[DFT-HSE06] PtSn3O8 (Cmmm, orthorhombic): ΔHf = -1.38 eV/atom
[r²SCAN+rVV10] CaSbS2F (Pca21, orthorhombic), non-spin-polarized: atomic volume = 20.9 Å³/atom